Within r²SCAN+D3(BJ), a neutral vacant S site (site 1 of 3) in trigonal HfSnS3Se in P3m1 (24-atom supercell, elemental reference states) is found to have a defect formation energy of 2.12 eV.
The (010) facet of orthorhombic RuCuBC in Amm2 (7.0 Å thin film) was studied in r2SCAN, where its average DOS within approximately ±0.2 eV of the Fermi level equals 0.657 states/eV per atom.